Simulation summary

According to rev-vdW-DF2, a neutral Va_Se center (site 4 of 6) in BiSb5Se6Te3 in P1 (30-atom supercell) has a computed largest eigenvalue gap in the neighborhood of the Fermi level of 0.210 eV and a computed E_gap (HOMO-LUMO) of 0.207 eV.

At the PET-OMat-S (machine-learned potential) level, the (10-10) surface of Ca3Ag3AsSb2 in P-62m (d_slab = 12.7 Å) shows an E_surf of 0.70 J/m2.

According to DFT (PBEsol), a neutral Va_Nb center in NbCoAl5 in P4/mmm (vs. pure elements, 28 atoms/cell) (remark: doubtful) has a defect formation energy of 0.62 eV.

According to DFT (r2SCAN), a neutral Va_Hf center (site 2 of 3) in Hf5NbRu6 in Immm (24-atom supercell) has an electronic DOS in a window of about ±0.4 eV centered on the Fermi energy of 0.265 states/eV per atom.

According to DFT (PBEsol), Mn2NiAl3 in P4/mmm has an elastic constant C13 of 125.7 GPa, an elastic constant C33 of 158.4 GPa, an elastic constant C44 of 137.6 GPa, a largest atomic spin magnetic moment of 2.163 μ_B, a ν_VRH of 0.260 and a longitudinal acoustic velocity (polycrystalline average) of 6.880 km/s.

At the DFT (PBEsol) level, Co2Ge in P4/nmm shows a magnetization M of 0.61 μ_B/atom.

At the DFT (r2SCAN) level, the (10-10) surface of ZrTiSn in P-62m (d_slab = 12.9 Å) shows an electronic DOS in a window of about ±0.2 eV centered on the Fermi energy of 0.979 states/eV per atom.

At the vdW-DF2 level, the (10-10) surface of LuPtSn in P-62m (d_slab = 6.4 Å) (remark: doubtful: it includes the strain energy of another functional's geometry) shows an E_surf of 0.84 J/m2.

According to PBEsol+DMFT, a neutral Va_Te center in NiCuTe in F-43m (24-atom supercell) has a maximum long-time d-shell magnetic moment in the paramagnetic phase of 0.093 μ_B and a max. d-shell μ_inst of 0.934 μ_B.

According to WC, SrMg6AlIn in P4mm has an electronic DOS in a window of about ±0.4 eV centered on the Fermi energy of 0.414 states/eV per atom and a ΔH_mix relative to SrMg6Al2 (P4/mmm) and SrMg6In2 (P4/mmm) of -0.961 meV/atom.

At the OFR2 level, an O_C center in Si5C in Cmc2_1 (substituted fraction x = 1/6) shows an electronic DOS in a window of about ±0.4 eV centered on the Fermi energy of 0.097 states/eV per atom.

According to r²SCANh, NaLiMn2Cl6 in R3 has a largest atomic spin magnetic moment of 4.554 μ_B.

According to DFT (r2SCAN), a neutral Va_Cd center (site 1 of 2) in CdZnS2 in Cm (32-atom supercell) (remark: doubtful: the moment doesn't fit the electron count, so bands are partly filled on this k-mesh) has a total spin magnetic moment of the cell of 1.788 μ_B and a largest atomic spin magnetic moment of 0.228 μ_B.

At the rSCAN level, a neutral N interstitial in Ca3Ag2Al9 in C2/m (28-atom cell, from the pure elements) (remark: doubtful: it includes the strain energy of another functional's geometry) shows a defect formation energy of -1.19 eV.

At the SevenNet-0 (machine-learned potential) level, the (11-20) surface of CdZn2STe2 in P3m1 (d_slab = 8.5 Å) shows an E_surf of 0.22 J/m2.

At the AM05 level, Ag2In2SeTe3 in C2 shows a heat of formation of -0.24 eV/atom.